Calculated properties

## Chevrel-phase Mo3Se4, Mo–Se antisite pair, charge: 0
r²SCAN results
total energy change on exchanging the positions of two nearby atoms: 5.82 eV

## Rb2CdO2 [Pbcn], Cd and Rb on each other's sites, charge: 0
r²SCAN results
total energy change on exchanging the positions of two nearby atoms: 1.50 eV

## Ir1 Ni1 Ru1 Ta1 [Pmmm, orthorhombic], Ni–Ru antisite pair, charge: 0
r²SCAN results
total energy change on exchanging the positions of two nearby atoms: 0.07 eV

## Mo1 O33 Ta12 [C2, monoclinic], Mo–Ta antisite pair, charge: 0
r²SCAN results
total energy change on exchanging the positions of two nearby atoms: 1.22 eV